First-principles data

With HSE03, we obtain for the neutral Vac_Si defect (site 4 of 4) in GeSi in P1 (supercell of 32 atoms) a net spin magnetization integrated over the cell of 0.000 μ_B and a maximum site-projected spin moment of 0.000 μ_B. Calculations on the Pt_Co defect (site 4 of 4) in Co8GeSi7 in R3 (1-in-16 replacement) with DFT (PBE) (remark: doubtful: it includes the strain energy of another functional's geometry) yield an energy of substitution of 0.5 eV. Calculations on the (110) Al2NiPt surface in P4/mmm (d_slab = 4.2 Å) with DFT (PBEsol) yield a calculated band gap of 0.0 eV. Calculations on the (10-10) C2SiZr surface in P6_3mc (d_slab = 8.5 Å) with DFT-LDA (remark: doubtful: it includes the strain energy of another functional's geometry) yield a surface energy γ of 1.5 J m-2.